1. trigonal WMoS<sub>3</sub>Te (P3m1), +1.5% biaxial strain in the (0001) plane: PBE+D3(BJ) unit cell dimension a 3.280 angstrom, c lattice constant 12.36 angstrom, D<sub>calc</sub> 7.257 g/cm^3, average distance from each atom to its closest neighbor 2.471 angstrom, smallest first-neighbour distance of sulfur 2.415 angstrom, distance from S to its farthest first-shell neighbor 2.431 angstrom
2. monoclinic In<sub>6</sub>PAs<sub>2</sub>Sb<sub>3</sub> (Cm): MACE-MPA-0 (machine-learned potential) ΔH<sub>f</sub> 0.0 eV atom⁻¹
3. L10 PtZn, -2% biaxial strain in the (001) plane: DFT (LDA) lowest ω<sub>opt</sub>(Γ) (< 0 if imaginary) 158.3 cm-1
4. orthorhombic TiGeO<sub>4</sub> (Cmmm), -1.6% biaxial strain in the (001) plane: B3LYP calculated VBM–CBM gap 3.1 eV
5. alpha-Li<sub>3</sub>N, +2% biaxial strain in the (0001) plane: GW (G0W0@PBE) calculated minimum direct energy gap 1.918 eV
6. GeSi3C4 (Pmm2), at 1 GPa: r²SCAN+rVV10 mean density of states in a window of roughly ±0.2 eV centred on E<sub>F</sub> 0.170 states/eV per atom
7. SnSSe, nanosheet: DFT-r2SCAN (remark: doubtful) E<sub>vac</sub> − E<sub>CBM</sub> 5.1 eV
8. hexagonal WN (P-6m2), +1.6% biaxial strain in the (0001) plane: DFT-PBEsol mean density of states in a window of roughly ±0.2 eV centred on E<sub>F</sub> 0.503 states/eV per atom, avg. Fermi velocity v<sub>F</sub> 7.077 10⁵ m/s, average in-plane stress (σ<sub>xx</sub> + σ<sub>yy</sub>)/2 (tensile > 0) 9.988 GPa